DFT results

Task: estimate the r²SCAN result for Mo5W7 in C2/m, no. 12.
Answer: plasma frequency ω_p 7.04 eV, RMS Fermi velocity 8.24 ×10⁵ m/s, ρ_0λ product 8.80 ×10⁻¹⁶ Ω m², smallest principal plasma frequency 6.92 eV, highest plasma frequency ω_p in any direction 7.11 eV and ρ × λ (best axis) 8.57 ×10⁻¹⁶ Ω m²

Q: What does r²SCAN give for SnNb4B2P in P-6m2, no. 187?
A: The Sn-site V_zz is -27.8 ×10²¹ V/m², the Sn quadrupolar asymmetry parameter η_Q is 0.00, the B-site V_zz is 0.02 ×10²¹ V/m², the P-site V_zz is -1.58 ×10²¹ V/m² and the P quadrupolar asymmetry parameter η_Q is 0.00.

Q: What does HSE06 give for Ru2SmCP in Cmcm, no. 63 (remark: 4f levels left out)?
A: The theoretical band gap is 0.00 eV.

Task: estimate the r²SCAN result for Zn2Ag3Ca in Cmcm, no. 63.
Answer: unscreened free-carrier plasma energy ħω_p 5.33 eV, minimum Drude plasma frequency over polarization directions 3.85 eV, energy of the lowest-lying plasmon 8.81 eV, plasmonic quality factor −ε_1/ε_2 at 633 nm 1.0, fraction of incident sunlight absorbed by an opaque specimen 26 % and light transmittance τ_v of a 10 nm layer 30 %

Q: What does r²SCAN give for Sn4AlNi3La2 in P-4m2, no. 115?
A: The mean Bader atomic volume of lanthanum is 22.8 Å^3, the mean Bader atomic volume of nickel is 17.1 Å^3, the mean Bader atomic volume of aluminum is 12.0 Å^3 and the mean Bader atomic volume of tin is 25.3 Å^3.

Task: estimate the r²SCAN result for Ga3Cu3Ti2 in Pmmm, no. 47.
Answer: mean atomic volume 14.0 Å³/atom

Q: What does r²SCAN give for MnFe6Al3 in P21/m?
A: The single-crystal elastic constant C44 is 129 GPa, the single-crystal elastic constant C55 is 116 GPa, the single-crystal elastic constant C66 is 48.5 GPa, the single-crystal elastic constant C15 is -21.6 GPa, the single-crystal elastic constant C25 is -25.0 GPa and the single-crystal elastic constant C35 is 52.4 GPa.

Q: What does HSE06 give for La4SiSe2S in P2/m, no. 10?
A: The theoretical band gap is 0.00 eV.

Q: What does r²SCAN give for GaZr2N in R3m, no. 160?
A: The number of 4d electrons per zirconium atom in filled states is 2.8, the barycentre of the filled part of the Zr 4d band referenced to the Fermi energy is -2.73 eV, the number of 4s electrons per gallium atom in filled states is 1.2, the barycentre of the filled part of the Ga 4s band referenced to the Fermi energy is -6.03 eV, the number of 4p electrons per gallium atom in filled states is 2.2 and the barycentre of the filled part of the Ga 4p band referenced to the Fermi energy is -2.28 eV.

Task: estimate the r²SCAN result for SnIn3Au4 in I4/mmm, no. 139.
Answer: mean atoms-in-molecules (AIM) charge on Au -0.78 e, mean atoms-in-molecules (AIM) charge on In 0.78 e and mean atoms-in-molecules (AIM) charge on Sn 0.77 e

Q: What does r²SCAN+rVV10 give for Bi2MnHo6 in P-62m, no. 189?
A: The number of 6p electrons per bismuth atom in filled states is 3.8 and the barycentre of the filled part of the Bi 6p band referenced to the Fermi energy is -3.24 eV.

Task: estimate the r²SCAN result for TlPr2 in Pmmn, no. 59.
Answer: net magnetic moment excluding 4f moments 0.97 μB per formula unit, magnetization μ₀M without 4f moments 0.12 T and percentage spin polarisation at E_F without 4f moments 28